Simulation summary

We ran transition-state theory on optB88-vdW//r2SCAN+rVV10 on the reaction MoCl5 → MoCl4* + Cl* at a full inhibitor layer of acetylacetone (enol) (bound by Hacac → C5H7O2* + ½ H2; 3.4 per nm²), less one molecule per cell, on clean TiN(100) (A = 1.78 nm², P = 10 Pa) (remark: not checked against measurements; an unconfirmed saddle; with estimated vibrations) and found that its log10 of the net rate per site in s⁻¹, ignoring competing reactions (250 °C) is 4.1, its log10 of the net rate per site in s⁻¹, ignoring competing reactions (400 °C) is 4.1 and its log10 of the net rate per site in s⁻¹, ignoring competing reactions (550 °C) is 4.0.

We ran transition-state theory on optB88-vdW//r2SCAN+rVV10 on the reaction MoCl5 → MoCl4* + Cl* at a full inhibitor layer of aniline (bound by aniline → C6H6N* + H*; 1.4 per nm²), less one molecule per cell, on dried amorphous SiO2, with strained, exposed Si and 1.4 free OH per nm² (1.45 nm² cell, gas at 10 Pa) (remark: not checked against measurements; one patch of a glass that a learned potential made; the product can fall back, so it assumes a further step that takes 1 s; the slab has a lower form; with estimated vibrations) and found that its log10 of the net rate per site in s⁻¹, ignoring competing reactions (250 °C) is 4.0, its log10 of the net rate per site in s⁻¹, ignoring competing reactions (400 °C) is 0.7 and its log10 of the net rate per site in s⁻¹, ignoring competing reactions (550 °C) is -1.9.

When the reaction O-H* + HfCp2Me2 → O-Hf(C5H5)Me2* + CpH (HfCp2Me2 = bis(cyclopentadienyl)dimethylhafnium) at a full inhibitor layer of trimethoxy(propyl)silane (bound by Si(nPr)(OMe)3 + H* → SiC5H13O2* + CH4O; 2.5 per nm²), less one molecule per cell, on amorphous HfO2 with 6.7 OH/nm² (A = 1.19 nm², P = 10 Pa) is calculated with transition-state theory on HSE06-D3(BJ)//r2SCAN+rVV10 (remark: not checked against measurements; from a constrained structure, not a true saddle; one patch of a glass that a learned potential made; with estimated vibrations), the log10 of the net rate per site in s⁻¹, ignoring competing reactions (150 °C) is -25.8, the log10 of the net rate per site in s⁻¹, ignoring competing reactions (250 °C) is -21.4 and the log10 of the net rate per site in s⁻¹, ignoring competing reactions (350 °C) is -18.4.

When the reaction N-H* + MoCl5 → N-MoCl4* + HCl at a full inhibitor layer of dichlorodimethylsilane (bound by SiMe2Cl2 + H* → SiC2H6Cl* + HCl; 2.6 per nm²) on amorphous Si3N4 with surface densities of 4.3 NH2 and 4.3 NH per nm² (A = 1.16 nm², P = 10 Pa) is calculated with transition-state theory on optB88-vdW//r2SCAN+rVV10 (remark: not checked against measurements; from a constrained structure, not a true saddle; its edge-sharing tetrahedra may be unusually reactive; its electronic state is in doubt; one patch of a glass that a learned potential made; the slab has a lower form; with estimated vibrations), the log10 of the net rate per site in s⁻¹, ignoring competing reactions (250 °C) is -5.3, the log10 of the net rate per site in s⁻¹, ignoring competing reactions (400 °C) is -4.6 and the log10 of the net rate per site in s⁻¹, ignoring competing reactions (550 °C) is -4.1.

We ran transition-state theory on rev-vdW-DF2//r2SCAN+rVV10 on the reaction O-H* + MoF6 → O-MoF5* + HF at a full inhibitor layer of (dimethylamino)trimethylsilane (bound by SiMe3(NMe2) + H* → SiC3H9* + C2H7N; 2.7 per nm²), less one molecule per cell, on amorphous Al2O3 with 7.2 OH/nm² (A = 1.11 nm², P = 10 Pa) (remark: not checked against measurements; one patch of a glass that a learned potential made; the slab has a lower form; with estimated vibrations) and found that its log10 of the net rate per site in s⁻¹, ignoring competing reactions (250 °C) is 0.1, its log10 of the net rate per site in s⁻¹, ignoring competing reactions (400 °C) is -0.1 and its log10 of the net rate per site in s⁻¹, ignoring competing reactions (550 °C) is -0.2.

We ran transition-state theory on rev-vdW-DF2//r2SCAN+rVV10 on the reaction Hf(NMe2)4 → Hf(NMe2)3* + NMe2* (Hf(NMe2)4 = tetrakis(dimethylamido)hafnium) at a full inhibitor layer of methanesulfonic acid (bound by MeSO3H → CH3SO3* + ½ H2; 6.1 per nm²), less one molecule per cell, on clean W(110) (A = 1.48 nm², P = 10 Pa) (remark: not checked against measurements; a lower path may exist; from a constrained structure, not a true saddle; its electronic state is in doubt; the final products' energy is unknown; the inhibitors move aside, over an unknown barrier; with estimated vibrations) and found that its log10 of the net rate per site in s⁻¹, ignoring competing reactions (150 °C) is -41.8, its log10 of the net rate per site in s⁻¹, ignoring competing reactions (250 °C) is -35.1 and its log10 of the net rate per site in s⁻¹, ignoring competing reactions (350 °C) is -30.6.

We ran transition-state theory on r2SCAN+rVV10 on the reaction [C5H9O2]* + Hf(NMe2)4 → NMe2* + [C5H9O2]Hf(NMe2)3* (Hf(NMe2)4 = tetrakis(dimethylamido)hafnium) at a full inhibitor layer of pivalic acid (bound by tBuCOOH → C5H9O2* + ½ H2; 3.8 per nm²), less one molecule per cell, on clean Ru(0001) (A = 1.57 nm², P = 10 Pa) (remark: not checked against measurements; a chelated product may be lower; a product has no bond to the surface, and might desorb; the product can fall back, so it assumes a further step that takes 1 s; with estimated vibrations) and found that its log10 of the net rate per site in s⁻¹, ignoring competing reactions (150 °C) is -14.2, its log10 of the net rate per site in s⁻¹, ignoring competing reactions (250 °C) is -12.8 and its log10 of the net rate per site in s⁻¹, ignoring competing reactions (350 °C) is -12.8.

We ran transition-state theory on optB88-vdW//r2SCAN+rVV10 on the reaction Hf(OtBu)4 → Hf(OtBu)3* + OtBu* (Hf(OtBu)4 = tetrakis(tert-butoxo)hafnium) at a full inhibitor layer of acetylacetone (enol) (bound by Hacac → C5H7O2* + ½ H2; 2.7 per nm²) on clean Cu(111) (A = 1.48 nm², P = 10 Pa) (remark: not checked against measurements; an unconfirmed saddle; the inhibitors move aside, over an unknown barrier; the product can fall back, so it assumes a further step that takes 1 s; with estimated vibrations) and found that its log10 of the net rate per site in s⁻¹, ignoring competing reactions (150 °C) is -13.2, its log10 of the net rate per site in s⁻¹, ignoring competing reactions (250 °C) is -11.9 and its log10 of the net rate per site in s⁻¹, ignoring competing reactions (350 °C) is -12.3.